DFT results

the reaction Ni(CH2CHCH2)2* + O* → Ni(CH2CHCH2)* + CH2CHCH2O* on Ni(111) by rev-vdW-DF2 (remark: this method missed its lab check; the saddle is only one stage's, and another may be higher; DFT didn't follow the whole path) -> activation barrier from the separately adsorbed reactants 1.31 eV
reaction MoCp(CO)2(NO)* + O* → Mo(cyclo[CCHCHCHCH])(CO)2(NO)* + OH* on Mo(110) precovered with 11.4 O per nm², surface cell area 1.75 nm² by rev-vdW-DF2 (remark: this method missed its lab check on clean surfaces' barriers; the layer rearranges into a higher form than its reference, and a lower one may exist; the layer rearranges into a lower form than its reference; the layer has a lower arrangement that the search missed) -> activation barrier from the separately adsorbed reactants 2.19 eV
elementary step NH* + O* → OH* + N* on NiAl(100) with Al termination by rev-vdW-DF2 (remark: this method missed its lab check) -> activation barrier from the separately adsorbed reactants 1.16 eV
Langmuir–Hinshelwood step NH$_{3}$* + F* → NH$_{2}$* + HF* on the (111) surface of Rh precovered with 11.9 F per nm², surface cell area 1.01 nm² by rev-vdW-DF2 (remark: this method missed its lab check on clean surfaces' barriers; the barrier may be too high, as the path starts above the reactants' lowest state; the saddle has no imaginary mode on a rigid slab) -> activation barrier from the separately adsorbed reactants 1.51 eV
reaction Ir(C2H4)2(acac)* + O* → Ir(C2H4)2* + CH3C(O)2CHC(CH3)O* on Ir(211) precovered with 7.7 O per nm², 1.82 nm² cell, acac: acetylacetonate by RPBE//rev-vdW-DF2 (remark: the barrier may be too high, as the path starts above the reactants' lowest state; the path may rise further; only an estimate, as no saddle converged) -> activation barrier from the separately adsorbed reactants 3.85 eV
surface step TiBr$_{4}$* + SiCl$_{3}$* → TiBr$_{3}$* + SiBrCl$_{3}$* at the (131) surface of C54-phase TiSi$_{2}$ with mixed Si/Ti termination (axes a < b < c) by r²SCAN+rVV10//rev-vdW-DF2 (remark: the same calculation in rev-vdW-DF2 missed its lab check; further bonds break past the saddle; the top lies below the separated reactants or products) -> activation barrier from the separately adsorbed reactants 0.46 eV
reaction Zr(CH3)2Cp2* + H* → Zr(CH3)Cp2* + CH4* on Al-terminated D023-ZrAl3(110) by r²SCAN+rVV10//rev-vdW-DF2 (remark: the same calculation in rev-vdW-DF2 missed its lab check; the barrier may be far too high, as the path may not begin at the reactant's lowest pose) -> activation barrier from the separately adsorbed reactants 0.98 eV
reaction HfCl* + H* → Hf* + HCl* on Hf/N-terminated HfN(100) by r²SCAN+rVV10//rev-vdW-DF2 (remark: the same calculation in rev-vdW-DF2 missed its lab check; freeing the products takes more than this barrier; a lower minimum lies just before the saddle; only an estimate, as no saddle converged; a reactant or product has no intact minimum) -> activation barrier from the separately adsorbed reactants 3.69 eV
AlH$_{3}$* + CuCl* → AlH$_{3}$Cl* + Cu* over Al/Cu-terminated η2-CuAl(001), axes labelled so that b < c < a by optB88-vdW//rev-vdW-DF2 (remark: the same calculation in rev-vdW-DF2 missed its lab check; a lower path, on which other bonds change too, may exist) -> activation barrier from the separately adsorbed reactants 0.84 eV
reaction Ru(Me-amd)2(CO)2* + H* → Ru(Me-amd)(CO)2* + HMe-amd* on Ru(0001), HMe-amd: N,N'-dimethylacetamidine, Me-amd: N,N'-dimethylacetamidinate by optB88-vdW//rev-vdW-DF2 (remark: the same calculation in rev-vdW-DF2 missed its lab check; the saddle is only one stage's, and another may be higher; the barrier may be far too high, as the path may not begin at the reactant's lowest pose; DFT didn't follow the whole path) -> activation barrier from the separately adsorbed reactants 1.92 eV
the reaction acac* + H2O2* → Hacac* + OOH* on Co(0001), Hacac: acetylacetone (enol), acac: acetylacetonate by optB88-vdW//rev-vdW-DF2 (remark: the same calculation in rev-vdW-DF2 missed its lab check; only an estimate, as no saddle converged; a reactant or product has no intact minimum; further bonds break past the saddle) -> activation barrier from the separately adsorbed reactants 0.66 eV
the reaction Pt(CH2CHCH2)* + H* → Pt* + CH3CHCH2* on Pt(111) by r²SCAN+rVV10//rev-vdW-DF2 (remark: the same calculation in rev-vdW-DF2 missed its lab check; the saddle is only one stage's, and another may be higher; DFT didn't follow the whole path) -> activation barrier from the separately adsorbed reactants 1.01 eV
HI_ads + O_ads -> OH_ads + I_ads on CoSi$_{2}$(110) (mixed Co/Si-terminated) by RPBE//rev-vdW-DF2 (remark: a lower minimum lies just before the saddle; the top lies below the separated reactants or products) -> activation barrier from the separately adsorbed reactants -0.01 eV
reaction Ni(CH2CHCH2)(Cp)* + H* → Ni(Cp)* + CH3CHCH2* on Ni/Si-terminated NiSi(010) (axes b < a < c) by rev-vdW-DF2 (remark: this method missed its lab check; a lower path, on which other bonds change too, may exist; the barrier may be far too high, as the path may not begin at the reactant's lowest pose; only an estimate, as no saddle converged) -> activation barrier from the separately adsorbed reactants 1.11 eV
RuCl* + H* → Ru* + HCl* on RuAl(110) (mixed Al/Ru termination) by optB88-vdW//rev-vdW-DF2 (remark: the same calculation in rev-vdW-DF2 missed its lab check; the path's real top is probably higher; probably too high; only an estimate, as no saddle converged) -> activation barrier from the separately adsorbed reactants 2.35 eV
reaction W(C6H6)2* + O* → W(C6H6)* + cyclo[CH(O)CHCHCHCHCH]* on W(110) by r²SCAN+rVV10//rev-vdW-DF2 (remark: the same calculation in rev-vdW-DF2 missed its lab check; only an estimate, as no saddle converged) -> activation barrier from the separately adsorbed reactants 1.53 eV
reaction H2O* + O* → 2 OH* on Si-terminated TaSi2(10-12) precovered with 11.8 O per nm², surface cell area 1.53 nm² by r²SCAN+rVV10//rev-vdW-DF2 (remark: the same calculation in rev-vdW-DF2 missed its lab check on clean surfaces' barriers; the surface itself rearranges; the layer rearranges into a lower form than its reference; the layer has a lower arrangement that the search missed; the barrier may be too low, as DFT didn't follow the whole path) -> activation barrier from the separately adsorbed reactants 0.60 eV, reverse activation barrier from the separately adsorbed products 2.18 eV
the reaction MoCl4* + SiCl3* → MoCl3* + SiCl4* on Mo/Si-terminated tetragonal MoSi2(110) by optB88-vdW//rev-vdW-DF2 (remark: the same calculation in rev-vdW-DF2 missed its lab check) -> activation barrier from the separately adsorbed reactants 0.96 eV
CHCHCHCCH* + O* → CHCCHCHC* + OH* step on the (111) surface of Cu by RPBE//rev-vdW-DF2 -> activation barrier from the separately adsorbed reactants 1.02 eV
reaction Al(C$_{2}$H$_{5}$)$_{3}$Cl* + Cu* → Al(C$_{2}$H$_{5}$)$_{2}$Cl* + Cu(C$_{2}$H$_{5}$)* on Al/Cu-terminated θ-CuAl$_{2}$(101) by rev-vdW-DF2 (remark: this method missed its lab check; only an estimate, as no saddle converged) -> activation barrier from the separately adsorbed reactants 0.21 eV
reaction H2* + F* → HF* + H* on Ru/Si-terminated CsCl-type RuSi(110) precovered with 15.4 F per nm², surface cell area 0.97 nm² by r²SCAN+rVV10//rev-vdW-DF2 (remark: the same calculation in rev-vdW-DF2 missed its lab check on clean surfaces' barriers; the surface itself rearranges; the layer rearranges into a lower form than its reference; an adsorbed state may be short-lived; the layer has a lower arrangement that the search missed; the search may have missed a lower arrangement of the layer; may include a further rebuilding of the surface; the layer is metastable) -> activation barrier from the separately adsorbed reactants 0.66 eV, reverse activation barrier from the separately adsorbed products 1.18 eV
step MoO$_{2}$Br$_{2}$* + Si* → MoO$_{2}$Br* + SiBr* on Si-terminated Mo$_{3}$Si(110) at a pre-existing Si coverage of 8.9 per nm², surface cell area 1.35 nm² by r²SCAN+rVV10//rev-vdW-DF2 (remark: the same calculation in rev-vdW-DF2 missed its lab check on clean surfaces' barriers; the surface itself rearranges; only an estimate, as no saddle converged) -> activation barrier from the separately adsorbed reactants 0.39 eV, energy of the transition state less that on the clean surface, both relative to the gas 0.23 eV
surface reaction ZrBr$_{4}$* + SiCl$_{3}$* → ZrBr$_{3}$* + SiBrCl$_{3}$* on the Si-terminated ZrSi$_{2}$(021) surface (axes c < a < b) by r²SCAN+rVV10//rev-vdW-DF2 (remark: the same calculation in rev-vdW-DF2 missed its lab check; close to its periodic image, so may depend on the cell's size; only an estimate, as no saddle converged; further bonds break past the saddle) -> activation barrier from the separately adsorbed reactants 1.51 eV
surface reaction SiH$_{4}$* + F* ⟶ SiH$_{3}$* + HF* over Si-terminated NbSi$_{2}$(10-12) with 16.3 nm⁻² of preadsorbed F, surface cell area 1.53 nm² by optB88-vdW//rev-vdW-DF2 (remark: the same calculation in rev-vdW-DF2 missed its lab check on clean surfaces' barriers; the surface itself rearranges; it may split as it lands; the layer rearranges into a higher form than its reference, and a lower one may exist; the layer has a lower arrangement that the search missed; may include a further rebuilding of the surface; only an estimate, as no saddle converged) -> activation barrier from the separately adsorbed reactants 3.12 eV
reaction Si2H6* + F* → SiH3SiH2* + HF* on Si-terminated IrSi(011) (axes b < a < c) precovered with 5.1 F per nm², surface cell area 1.57 nm² by RPBE//rev-vdW-DF2 (remark: an adsorbed state may be short-lived; it may split as it lands; the surface itself rearranges; the layer rearranges into a higher form than its reference, and a lower one may exist; the barrier may be too high, as the path starts above the reactants' lowest state; the saddle has no imaginary mode on a rigid slab; DFT didn't follow the whole path) -> activation barrier from the separately adsorbed reactants 0.96 eV